Computed values

DFT-r2SCAN run on amorphous InGaZnO4, O atom (bonded to 2 Ga and 1 Zn; to 1 Ga and 2 Zn without the defect; 3.70 Å from the defect) at interstitial H (charge +1; as a hydroxyl; nearest metals Ga at 2.3 Å, Zn at 2.4 Å, Zn at 2.6 Å, In at 2.8 Å and In at 2.8 Å) (remark: not checked against measurements; a learned potential made the glass; includes a lasting rearrangement of the glass; without the cell's charged background, about 0.2 eV higher per unit of positive charge; with the core hole its sign may differ) finished: initial-state O 1s binding-energy shift (relative to its element's mean in the defect-free film) = 0.21 eV, initial-state O 1s binding-energy shift (relative to the same atom without the defect) = 0.50 eV